{"compound": "(001)-oriented V2Mo3H surface", "space_group": "I-4m2", "method": "GGA-PBEsol", "E_surf [J/m^2]": 2.95}
{"compound": "(11-20)-oriented ordered Au3Sn0.5Ge1.5Si3P6 surface", "space_group": "R3m", "method": "r²SCAN", "remark": "perhaps lowered by a distortion", "E_surf [J/m^2]": 1.03}
{"compound": "(011)-oriented Sr2CdIrO6 surface", "space_group": "P21/c", "method": "r²SCAN", "E_surf [J/m^2]": 1.02}
{"compound": "Y3NTe3", "space_group": "P21/c", "system": "(11-1) surface", "method": "r2SCAN+rVV10", "E_surf [J/m^2]": 0.74}
{"compound": "(001)-oriented Sc6In4S13 surface", "space_group": "C2/m", "method": "r²SCAN", "E_surf [J/m^2]": 0.35}
{"compound": "(10-11)-oriented trimagnesium diantimonide surface", "space_group": "P-3m1", "method": "r²SCAN", "E_surf [J/m^2]": 0.57}
{"compound": "(10-10)-oriented AgCuGa2O4 surface", "space_group": "P-6m2", "method": "r²SCAN", "E_surf [J/m^2]": 0.88}
{"compound": "(310)-oriented Pr4As3 surface", "space_group": "I-43d", "method": "r2SCAN+rVV10", "E_surf [J/m^2]": 1.20}
{"compound": "(211)-oriented oxygen difluoride surface", "space_group": "Aea2", "method": "r2SCAN+rVV10", "E_surf [J/m^2]": 0.09}
{"compound": "(101)-oriented Cs2Te2S surface", "space_group": "Pnma", "method": "r2SCAN+rVV10", "E_surf [J/m^2]": 0.26}
{"compound": "Hf3Cu4Si2", "space_group": "P-62m", "system": "(30-31) surface", "method": "r²SCAN", "E_surf [J/m^2]": 2.25}
{"compound": "(121)-oriented AgInSnSe4 surface", "space_group": "I-4", "method": "r2SCAN+rVV10", "remark": "may be polar", "E_surf [J/m^2]": 0.59}
{"compound": "(101)-oriented Cs2NiO4 surface", "space_group": "Pnma", "system": "spin polarisation off", "method": "r2SCAN+U", "remark": "may be polar", "E_surf [J/m^2]": 0.24}
{"compound": "(301)-oriented perovskite dysprosium cobaltate surface", "system": "spin polarisation off", "method": "r2SCAN+U", "remark": "may be polar", "E_surf [J/m^2]": 2.02}
{"compound": "(221)-oriented V2FeB2 surface", "space_group": "P4/mbm", "method": "r²SCAN", "E_surf [J/m^2]": 3.70}
{"compound": "(100)-oriented Ti4ON4 surface", "space_group": "I4/m", "method": "r²SCAN", "E_surf [J/m^2]": 1.41}
{"compound": "(100)-oriented SrLaAlTiO6 surface", "space_group": "F-43m", "method": "r²SCAN", "remark": "may be polar", "E_surf [J/m^2]": 1.57}
{"compound": "(10-2)-oriented CaFeSbO5 surface", "space_group": "C2/c", "method": "r2SCAN+U", "E_surf [J/m^2]": 1.27}
{"compound": "(11-22)-oriented MoSi surface", "space_group": "P-6m2", "method": "r²SCAN", "E_surf [J/m^2]": 2.40}
{"compound": "(3-1-21)-oriented Pd3S8 surface", "space_group": "R-3", "method": "r²SCAN", "E_surf [J/m^2]": 0.44}
{"compound": "(100)-oriented K2PbUO6 surface", "space_group": "Fm-3m", "method": "r²SCAN", "E_surf [J/m^2]": 0.77}
{"compound": "(101)-oriented ZrSnTe3 surface", "space_group": "Fddd", "method": "r²SCAN", "E_surf [J/m^2]": 0.19}
{"compound": "Be2(NH3)B2N2F4", "space_group": "P3", "system": "(0001) surface", "method": "r2SCAN+rVV10", "E_surf [J/m^2]": 0.06}
{"compound": "(105)-oriented Ag2CdGeS4 surface", "space_group": "I-42m", "method": "r²SCAN", "E_surf [J/m^2]": 0.44}